Calculated properties

According to r2SCAN meta-GGA, magnesium oxide (MgO) (#156) (sheared by +3.6% between the [1-100] and [11-20] axes) has a static dielectric constant of 5.7. When unstrained MgO (phase not stated) is measured, the static permittivity is 9.65 (298 K, 10^2 to 10^8 Hz). According to r2SCAN meta-GGA, moganite (SiO2) (C2/c) has a static dielectric constant of 4.4. As measured, SiO2 (amorphous) has a static permittivity of 3.9 (298 K).